First-principles data

* chalcopyrite ZnSnAs$_2$, vanadium-for-tin substitution, 1/8 substitution: WC total spin magnetic moment of the cell 1 Bohr magnetons, maximum spin magnetic moment on a single atom 1.458 Bohr magnetons
* herzenbergite (SnS), iridium-for-tin substitution, 1/16 substitution: r2SCAN+rVV10 total spin magnetic moment of the cell 1 Bohr magnetons, maximum spin magnetic moment on a single atom 0.439 Bohr magnetons
* stannite Cu$_2$CdSnSe$_4$, ruthenium-for-copper substitution, 1/8 substitution: r2SCAN+D3(BJ) total spin magnetic moment of the cell 2.926 Bohr magnetons, maximum spin magnetic moment on a single atom 1.655 Bohr magnetons
* Ba$_5$Cr$_5$O$_{14}$ [P-3m1], tungsten-for-chromium substitution (site 3 of 3), 1/5 substitution: optB88-vdW+U (remark: not the ground state) total spin magnetic moment of the cell 10 Bohr magnetons, maximum spin magnetic moment on a single atom 2.882 Bohr magnetons
* HfSn$_2$PtS$_8$ [P3m1], bromine-for-sulfur substitution (site 6 of 8), 1/24 substitution: r2SCAN (remark: doubtful: the moment doesn't fit the electron count, so bands are partly filled on this k-mesh) total spin magnetic moment of the cell 0.599 Bohr magnetons, maximum spin magnetic moment on a single atom 0.056 Bohr magnetons
* CsClF$_2$ [C2/m], neutral native chlorine interstitial, calculated in a cell of 32 atoms: r2SCAN total spin magnetic moment of the cell 1 Bohr magnetons
* Li2FeAlO4 [Pmn21], N substituting for O (site 2 of 3), 1 in 16: SCAN total spin magnetic moment of the cell 19 Bohr magnetons, maximum spin magnetic moment on a single atom 4.036 Bohr magnetons
* CdAt3 [C2], neutral At vacancy (site 1 of 4), 32-atom cell: r2SCAN+D3(BJ) total spin magnetic moment of the cell 1 Bohr magnetons, maximum spin magnetic moment on a single atom 0.146 Bohr magnetons
* Ag$_2$CdSnSSe$_3$ [Cm], iron-for-tin substitution, 1/4 substitution: r2SCAN total spin magnetic moment of the cell 4.009 Bohr magnetons, maximum spin magnetic moment on a single atom 3.549 Bohr magnetons
* Hg2ZnSTe2 [I-4m2], Sb substituting for S, 1 in 5: PBEsol (remark: doubtful) total spin magnetic moment of the cell 0.487 Bohr magnetons, maximum spin magnetic moment on a single atom 0.080 Bohr magnetons
* InAl4P4As [Imm2], neutral Al vacancy (site 2 of 4), 30-atom cell: TM (remark: doubtful: the moment doesn't fit the electron count, so bands are partly filled on this k-mesh) total spin magnetic moment of the cell 2.19 Bohr magnetons, maximum spin magnetic moment on a single atom 0.247 Bohr magnetons
* Bi$_2$Ge$_3$O$_9$ [P6$_3$/m], titanium-for-bismuth substitution, 1/4 substitution: rVV10 total spin magnetic moment of the cell 1 Bohr magnetons, maximum spin magnetic moment on a single atom 0.625 Bohr magnetons